First-principles data

Compound  Symmetry  System  Functional  PBEsol energy above the lower-energy polymorph reported for this attempt [meV atom⁻¹]
Sc2S3  R-3  compare: structure  PBEsol against the same structure relaxed again  28